{"formula": "WMoO6", "sg": "Amm2", "case": "(010) surface, ending in half a plane of O over WMoO2", "xc": "r2SCAN meta-GGA", "half the trace of the surface stress tensor (tensile positive) [N/m]": 1.0}
{"formula": "Zr2Zn", "sg": "I4/mmm, no. 139", "case": "(103) surface, terminated by Zr2Zn over Zr2Zn", "xc": "r2SCAN meta-GGA", "surface energy γ [J/m2]": 1.67}
{"formula": "monocalcium aluminate", "sg": "P2_1/m, no. 11", "case": "O self-interstitial (O_i)", "xc": "r2SCAN with HSE06 band edges", "remark": "further charges may be stable", "photoluminescence linewidth at 300 K for recombination of a valence-band hole with the defect in charge state -2 [eV]": 0.75}
{"formula": "NbxTi1−xNiP (x = 0.5)", "sg": "Pnma, no. 62", "case": "substitutionally disordered alloy", "xc": "r2SCAN meta-GGA", "volume per atom [A^3/atom]": 12.6}
{"formula": "Bi2O2(TeO3)", "sg": "Aem2, no. 39", "case": "Bi vacancy (VBi), site 4c at 0.38 0.25 0.48, in the growth that favours it most", "xc": "r2SCAN+rVV10 with HSE06 band edges", "remark": "further charges may be stable", "formation energy with the Fermi level at midgap [eV]": 3.59}
{"formula": "TaAs", "sg": "I41md", "case": "(103) surface, ending in Ta over TaAs", "xc": "r2SCAN meta-GGA", "workfunction [eV]": 4.88}
{"formula": "hafnium oxide", "sg": "Pca2_1, no. 29", "case": "Al–Ti defect pair (AlHf–TiHf)", "xc": "HSE06 hybrid DFT", "remark": "Al_Hf–Ti_Hf(-8) may not be converged; some electrons of Al_Hf–Ti_Hf(-8) may be the host's own", "binding energy Eb for n-type limit, EF = Ec (positive = bound) [eV]": 0.31}
{"formula": "Cs2LiVO4", "sg": "Cmc2_1, no. 36", "case": "(041) surface, terminated by Cs over CsO, O and V, from the bulk band edges", "xc": "HSE06 hybrid DFT", "electron affinity [eV]": -0.66}
{"formula": "Ba5Bi3", "sg": "P6_3/mcm, no. 193", "case": "(10-11) surface, terminated by Bi over a half layer of Ba and Ba", "xc": "r2SCAN+rVV10", "theoretical surface band gap [eV]": 0.00}
{"formula": "GaAl7O12", "sg": "R-3", "case": "O vacancy, site 18f at 0.0 0.16 0.25", "xc": "HSE06 hybrid DFT", "remark": "further charges may be stable", "zero-phonon energy for hole capture at a centre of charge 0 [eV]": 3.92, "lattice relaxation energy for hole capture by the 0 charge state [eV]": 1.53, "avg. phonon energy (h⁺ capture at q = 0) [meV]": 68, "lower-bound estimate of the Huang–Rhys parameter S for hole trapping in charge state 0": 22.4, "classical activation energy for non-radiative capture of a hole by the defect with charge 0 [eV]": 0.93, "peak photon energy emitted if hole capture by the 0 charge state is radiative [eV]": 2.38}
{"formula": "anti-Ruddlesden-Popper Ca4Sb2O", "case": "Sb vacancy (VSb)", "xc": "HSE06 hybrid DFT", "remark": "further charges may be stable", "double donor level (+1/+2) above Ev [eV]": 0.65, "double donor level (+1/+2) below Ec [eV]": 0.89, "donor level (0/+1) above Ev [eV]": 1.54, "donor ionization energy (0/+1) [eV]": 0.00}
{"formula": "HgCd2SeS2", "sg": "Cmc2_1, no. 36", "case": "Li dopant on a Cd site (LiCd), in the growth that favours it most", "xc": "r2SCAN+rVV10 with HSE06 band edges", "remark": "further charges may be stable", "defect formation energy ΔHD,q (q = +1, EF = EV) [eV]": 0.96, "defect formation energy ΔHD,q (q = -1, EF = EV) [eV]": 1.07}